Simulation summary

## Sr4 Te3 (10-11) (space group R-3m, no. 166), t_film = 11.9 Å
vdW-DF-cx results
electron work function: 1.68 eV

## La2 Sc1 Y1 (11-20) (space group R3m, no. 160), t_film = 7.0 Å
r²SCAN+SOC results
electron work function: 2.81 eV

## Ni3 Sc2 Y1, slab model of the (110) surface, approximately 9 Å thick, with Ti on the outermost Sc sites
r2SCAN results
electron work function: 3.41 eV

## Cu5 Ge1 Pd6 (0 1 0) (space group Cmmm, no. 65), t_film = 12.6 Å
r2SCAN results
electron work function: 4.76 eV